## Mn on the Al site at the Σ11 (113)[1-10] symmetric tilt grain boundary in L1_2 Al$_{3}$Sc, 1 solute atom per 1.11 nm²
RPBE results
remark: not checked against measurements
Rice-Wang change in the work of separation per solute atom (negative if embrittling) (solute at its most stable site on either fracture surface): 0.17 eV

## W replacing Al at the coincidence interface between Al$_{3}$Sc(111) and Ru(0001), A = 0.87 nm² per solute, coincidence lattice of 3:13 surface meshes, azimuthal rotation 16.1°, Ru strained by 2.7% and 2.7%
GGA-PBEsol results
remark: the same calculation in r2SCAN missed its lab check; an idealized interface, with no sites tried inside the Ru; the conductor would break within itself first
Rice-Wang change in the work of separation per solute atom (negative if embrittling) (solute on the Al3Sc fracture surface): 0.28 eV

## N at the coincidence interface of Rh(111) with N-terminated WC-type TaN(0001), solute coverage 1 atom per 1.00 nm², 16:13 coincidence cell, 13.9° rotation, TaN strained 1.5% and 1.5%
RPBE results
remark: the same calculation in r2SCAN missed its lab check; an idealized interface, with no sites tried inside the TaN; the fracture surfaces are metastable
Rice-Wang change in the work of separation per solute atom (negative if embrittling) (solute on the Rh fracture surface): -1.46 eV

## Ta at the Σ13 symmetric tilt grain boundary of fcc Cu with boundary plane (431) and tilt axis [-111], 1 solute atom per 0.98 nm²
GGA-PBEsol results
remark: only its sign in r2SCAN was checked against measurements
Rice-Wang change in the work of separation per solute atom (negative if embrittling) (solute at its most stable site on either fracture surface): 0.36 eV